clean monoclinic HfO<sub>2</sub>(-111) surface, band of the symmetric Hf-F stretch of F bonded to two Hf (mixed with the Hf-F stretch of F bonded to Hf and Mo; one mode per cell) at the reacting site after the step MoF6 → MoF5* + F*, 1.3 nm² cell
functional: r²SCAN+rVV10
remark: such values missed their lab check in r2SCAN+rVV10; other bonds also changed, which the equation doesn't show; the product may have lower forms; less sure, as it couples to atoms that were held
harmonic wavenumber: 438 cm-1

GaN, Rh interstitial (Rh<sub>i</sub>), charge 0, spin 1/2, about C1 symmetry, nucleus: N with 4 Ga at 1.91 to 2.12 Å and 1 Rh at 2.29 Å, 2.29 Å from the atom with the most spin
functional: r²SCAN on HSE06 geometries
quadrupole coupling eQVzz/h of ¹⁴N: 0.92 MHz
net spin on the atom (in its Voronoi cell): 0.070 electrons

acidic In–As hydrolysis (cluster: In(OH)<sub>2</sub>(H<sub>2</sub>O)-AsH<sub>2</sub>, model for: InAs, etchant: aq. H<sub>3</sub>O⁺), 2 further explicit waters, etchant at 1 mol/L, hydrolysis
functional: LC-ωPBE-D3(BJ)/SMD//B3LYP-D4
remark: this method missed its lab check; the metal has fewer neighbors than in many solids, so may react far more easily than its film; the metal may hold too few waters; ωB97M-V's barriers on metals are below measured ones
Gibbs energy barrier at 25 °C (largest rise from the reactants or any minimum reached first): 81.9 kJ/mol
log10 of the Eyring rate per bond in s⁻¹ (25 °C, 1 mol/L of etchant): -1.6

non-crystalline MgSiO<sub>3</sub>, reaction Mg-O + HCl → Mg-Cl + H-O of one molecule with one Mg-O bond, at one 1.92 Å bond picked as typical, with the attacked Mg bonded to 6 O, and the leaving O to 1 Si and 2 Mg at angles of 127° and 128° to the bond
functional: r²SCAN+rVV10
remark: this method missed its lab check on reaction energies; a learned potential made the glass; other bonds change too; the search is unsure in glasses with a metal; the molecule falls apart with no barrier; includes a lasting rearrangement of the glass
reaction energy (from the free gas and the empty glass, negative if favourable): -0.04 eV

GaEt3 adsorbed on bare β-Si3N4(0001), coverage 0.67 per nm², intact
functional: ωB97M-V//r²SCAN+rVV10
remark: not checked against measurements; partly dissociated, with a bond stretched by over 18%; the surface is metastable, as it has a lower form; at best metastable, as a reacted form is lower in r2SCAN+rVV10
adsorption energy (negative if bound): -3.65 eV

α-quartz SiO<sub>2</sub>(0001) with 9.7 geminal OH groups per nm², etch step (*O)2SiF(OH) + HF(g) + HF(g) → (*O)SiF2(OH) + *OH + HF(g) (HF breaking the Si-O back bond, with a second HF as the proton's relay), 1.44 nm² cell
functional: ωB97M-V//r²SCAN+rVV10
remark: r2SCAN+rVV10 missed its lab check on barriers; a higher saddle may lie on the way; the saddle may be that of another motion
transition-state energy (relative to the separated reactants): 0.65 eV

Al(CH<sub>3</sub>)<sub>3</sub> adsorbed on the Cl-precovered (6.6 nm⁻²), Al/Co-terminated CoAl(110) surface, 0.91 nm² cell
functional: rev-vdW-DF2
longest Al-C bond length within the adsorbate: 1.98 Å

amorphous indium gallium zinc oxide with an atomic ratio of In:Ga:Zn = 4:1:1, In atom (bonded to 6 O; 3.84 Å from the defect) at an O vacancy with one H 3.5 Å away (charge -1; as H on metal; the missing O was bonded to 2 In and 1 Ga; the metals nearest to the vacant site are In at 1.7 Å, In at 1.8 Å, In at 2.1 Å, In at 3.0 Å and In at 3.6 Å)
functional: r2SCAN
remark: such values missed their lab check, which had only other elements; a learned potential made the glass; it may ionize in a larger cell; metals trap two of the electrons, and in HSE06 such forms are almost never as stable as charge +1
quadrupole coupling C_Q of ¹¹⁵In: -177 MHz
field-gradient asymmetry η: 0.36

silylation channel of the gas-phase NiCl<sub>2</sub> + SiHCl<sub>3</sub> reaction leading to Ni(SiCl<sub>3</sub>)Cl + HCl
functional: r²SCAN-D4//ωB97X-D3(BJ)
remark: not checked against measurements; the saddle lies below the separated products
activation enthalpy at 298 K (from separated reactants, triplet path): 78.1 kJ/mol

AlNi (Pm-3m), kink in a ledge lying along [1-11] on the (110) surface plane, unreconstructed, from the vicinal (6 5 -2) surface with kinks 8.3 Å apart and terraces 7.7 Å wide, the sort of kink that has 0.5 fewer Al atoms than the crystal and its terraces would have
functional: PBEsol
lowering of the kink energy by relaxation: 124 meV
number of missing neighbours per kink (within 2.98 Å, beyond the straight step's): 1.33

amorphous oxide of In and Zn in the atomic ratio 2:1, O atom (bonded to 3 In and 1 Zn; 3.84 Å from the defect) at interstitial H (charge -1; as a hydroxyl; nearest metals Zn at 2.5 Å, Zn at 2.6 Å, Zn at 2.6 Å, In at 2.7 Å and In at 2.8 Å)
functional: r2SCAN
remark: such values missed their lab check; a learned potential made the glass; it may ionize in a larger cell; metals trap two of the electrons, and in HSE06 such forms are almost never as stable as charge +1
quadrupole coupling C_Q of ¹⁷O: -1.96 MHz
field-gradient asymmetry η: 0.55

otherwise H-passivated Si(001)-2×1 surface, reaction Si4H10(g) → Si2H5* + Si2H5* (dissociative adsorption) at the two atoms of one dimer (bare Si and bare Si), 2.36 nm² cell
functional: HSE06-D3(BJ)//r²SCAN+rVV10
remark: r2SCAN+rVV10 missed its lab check on barriers; a lower path may exist
activation barrier (from the adsorbed state): 0.65 eV
transition-state energy (relative to the separated reactants): -0.45 eV
reverse barrier: 2.70 eV
overall barrier (largest rise from any state to a later one): 0.65 eV

amorphous indium gallium zinc oxide with an atomic ratio of In:Ga:Zn = 1:4:1, O atom (neighbours Zn at 1.92 Å (which has 3 O), In at 1.99 Å (5 O), In at 2.15 Å (6 O); 2.84 Å from the defect) at interstitial H (charge -1; as H on metal; nearest metals Zn at 1.7 Å, Zn at 1.7 Å, Ga at 2.6 Å, Ga at 3.1 Å and In at 3.3 Å)
functional: r2SCAN
remark: not checked against measurements; a learned potential made the glass; usually not the lowest form at this charge; without the cell's charged background, about 0.2 eV higher per unit of positive charge; with the core hole its sign may differ
initial-state O 1s binding-energy shift (relative to its element's mean in the defect-free film): -0.75 eV
initial-state O 1s binding-energy shift (relative to the same atom without the defect): -0.39 eV

amorphous InGaZnO<sub>4</sub> with a surface OH density of 6.9 nm⁻², band of the bend of OH bonded to Al and In (mixed with the bend of OH bonded to Ga and In; the higher in wavenumber of 2 such; one mode per cell) at the reacting site after the step O-H* + O-AlCl2* → (O)2AlCl* + HCl (earlier: AlCl3 monomer binds at O-H and loses Cl as HCl), 1.2 nm² cell
functional: PBEsol
remark: such values missed their lab check in r2SCAN+rVV10; one small patch, and a learned potential made the glass; other bonds also changed, which the equation doesn't show; the product may have lower forms
harmonic wavenumber: 725 cm-1

amorphous oxide of In and Ga in the atomic ratio 1:1, O atom (bonded to 2 In and 1 Ga; 1.26 Å from the defect) at interstitial H (charge +1; as a hydroxyl; nearest metals Ga at 2.4 Å, Ga at 2.5 Å, In at 2.6 Å, In at 2.6 Å and In at 2.7 Å)
functional: r2SCAN
remark: not checked against measurements; a learned potential made the glass; without the cell's charged background, about 0.2 eV higher per unit of positive charge; with the core hole its sign may differ
initial-state O 1s binding-energy shift (relative to its element's mean in the defect-free film): 0.13 eV
initial-state O 1s binding-energy shift (relative to the same atom without the defect): 0.59 eV

reaction Rh(C2H4)2(acac)* → Rh(C2H4)(acac)* + C2H4* on Rh(211) precovered with 7.3 CO per nm², 1.78 nm² cell, acac: acetylacetonate
functional: harmonic transition-state theory on optB88-vdW//rev-vdW-DF2
remark: the same calculation in rev-vdW-DF2 missed its lab check on clean surfaces' barriers; the barrier may be far too high, as the path may not begin at the reactant's lowest pose; a lower path may have been missed; DFT didn't follow the whole path; may be too fast, as any rise to the separated fragments isn't counted
log10 of the forward rate constant in s⁻¹ (200 °C): -3.4
log10 of the forward rate constant in s⁻¹ (300 °C): -0.7
log10 of the forward rate constant in s⁻¹ (400 °C): 1.2
log10 of the reaction probability per collision from the gas (300 °C, if the layer doesn't block it): -4.2

reaction Ru(dmbd)(CO)3* → Ru(CO)3* + dmbd* on Ru(10-15) precovered with 1.2 dmbd per nm², 1.69 nm² cell, dmbd: 2,3-dimethylbutadiene
functional: RPBE//rev-vdW-DF2
energy of the transition state relative to the gas-phase reactant: -0.39 eV

beta-Ga2O3 (C2/m), Al on Ga's site next to Li on Ga's site, charge +1, spin 3/2, on the Ga site with 4 O at a mean 1.84 Å and the Ga site with 6 O at a mean 2.00 Å, about C1 symmetry, nucleus: Ga with 4 O at 1.82 to 1.89 Å, 3.64 Å from the atom with the most spin
functional: PBEsol on HSE06 geometries
remark: the ground state is unsure; the sign means little, as η is near 1
quadrupole coupling eQVzz/h of ⁶⁹Ga: 18.0 MHz

a single Cr adatom on Ta(100)
functional: r²SCAN+rVV10
remark: functionals disagree on its spin
distance to the nearest Ta atom (at its lowest site): 2.73 Å
height above the clean surface's outermost atom (at its lowest site): 1.60 Å
Bader charge (at its lowest site): -0.21 e
magnitude of its Hirshfeld spin moment (at its lowest site): 3.59 μB

bare (110)-oriented niobium surface, ordered monolayer of the amine C8H19N (R-NH2 → RNH2*, R = octyl), 3.72 molecules per nm², 2 per cell
functional: rev-vdW-DF2
remark: this kind of calculation missed its lab check; such tilts were far too large
mean tilt of the tails from the surface normal: 50.5 degrees

RuSi (Pm-3m), in shear on (110) along [001], other stresses relaxed
functional: r2SCAN
true shear stress (at 1.4% shear strain): 1.05 GPa
true shear stress (at 3.5% shear strain): 2.86 GPa
true shear stress (at 7% shear strain): 6.33 GPa
true shear stress (at 10.5% shear strain): 9.78 GPa

Ge(110), with one H on each top Ge atom, etch step (*Ge)(*GeH)GeF2 + HF(g) + H2O(g) → (*GeH)GeF3 + *GeH + H2O(g) (HF breaking the Ge-Ge back bond, with H2O as the proton's relay; once the site has reacted with 1 HF), 1.36 nm² cell
functional: r²SCAN+rVV10
remark: not checked against measurements; a better way to the gas may need less; other bonds change too
desorption energy of the gaseous product: 0.35 eV

amorphous oxide of In and Ga in the atomic ratio 1:2, O atom (bonded to 2 In and 2 Ga; 3.06 Å from the defect) at an O vacancy (charge +2; the missing O was bonded to 2 Ga; nearest metals Ga at 2.2 Å, Ga at 2.7 Å, Ga at 2.9 Å, In at 3.4 Å and In at 3.5 Å)
functional: LAK on r²SCAN geometries
remark: such values missed their lab check; a learned potential made the glass
quadrupole coupling C_Q of ¹⁷O: 2.80 MHz

2H-MoSe2 (P63/mmc) with Si on 2.08% of the Se sites (6.7×10²⁰ cm⁻³), bulk layered crystal, periodic array of neutral dopants, at the undoped r2SCAN+rVV10 lattice, no spin-orbit coupling
functional: HSE06 on r²SCAN+rVV10 geometries
remark: not checked against measurements
calculated band gap of the undoped host: 1.388 eV